Calculated properties

Task: estimate the HSE06 result for Ga<sub>4</sub>B<sub>2</sub>N<sub>4</sub>AsP [Cm, no. 8].
Answer: density 5.408 g/cm³, mean distance to the nearest neighbour 1.793 Å, lattice constant a 5.716 Å, lattice constant b 9.321 Å, lattice constant c 5.716 Å and β of the conventional cell 111.2 °

Measurements on unstrained SiC (3C, F-43m) find a smallest direct gap of 6.0 eV (298 K).
Task: estimate the r²SCAN+D3(BJ) result for 4H-SiC (+3% (10-10) biaxial strain, out-of-plane dimension fixed).
Answer: computed smallest direct gap 3.643 eV

Q: What does PET-OMat-S (machine-learned potential) give for MgPt<sub>2</sub>Al [I4/mmm, no. 139]?
A: The volume is 15 Å³/atom.

Q: What does r2SCAN give for Hf2MnIr [Fm-3m]?
A: The lattice constant a is 6.401 Å, the density is 15.30 g/cm³ and the mean distance to the nearest neighbour is 2.772 Å.

Q: What does r2SCAN give for GeSiC2 [R3m] (on the lattice of TiSiC2)?
A: The mean distance to the nearest neighbour is 1.944 Å and the mean distance from the Ge site to its 4 nearest neighbours is 1.998 Å.

Task: estimate the PBEsol+DMFT result for Sc2Co3PtAg2 [Fmmm].
Answer: largest lasting moment of a d shell in the paramagnet 0.841 μB, largest instantaneous moment of a d shell 1.573 μB and mass enhancement of the quasiparticles 2.520

Q: What does PBE0 give for BaInFeF6 [P3m1, No. 156]?
A: The volume is 15 Å³/atom.

Q: What does PET-OMAD-S (machine-learned potential) give for Ta<sub>2</sub>SiGe [Amm2, no. 38]?
A: The volume is 16 Å³/atom.

Q: What does LAK give for Ga3AlN3P [P3m1] (remark: doubtful: it includes the strain energy of another functional's geometry)?
A: The formation energy is -0.5 eV/atom.

Q: What does PBEsol give for Nb3C2 [C2/m]?
A: The volume is 13 Å³/atom.

Task: estimate the SCAN result for Y<sub>3</sub>Ni<sub>2</sub>Cu [P4/mmm, no. 123] (remark: doubtful: it includes the strain energy of another functional's geometry).
Answer: formation energy -0.4 eV/atom

Q: What does GAM give for Cu<sub>6</sub>BSn<sub>2</sub> [Fm-3m, no. 225]?
A: The computed band gap is 0.0 eV.